DFT results

Q: What does DFT (r2SCAN) give for TiCr₂ (space group Fd3̄m, #227) ([111] axis strained uniaxially by +1%)?
A: The density of states within about 0.2 eV of the Fermi level is 0.483 states/eV per atom, the energy relative to the unstrained cell is 0.965 meV/atom and the uniaxial stress, positive in tension is 2.320 GPa.

Q: What does DFT (PBEsol) give for YZrZn₂ (space group Fm3̄m, #225)?
A: The density of states within about 0.2 eV of the Fermi level is 1.091 states/eV per atom, the mean Fermi velocity is 2.355 10⁵ m/s, the shear modulus (Hill average) is 33.96 GPa, the Young's modulus (Hill average) is 90.17 GPa, the elastic constant C11 is 111.5 GPa and the elastic constant C12 is 75.08 GPa.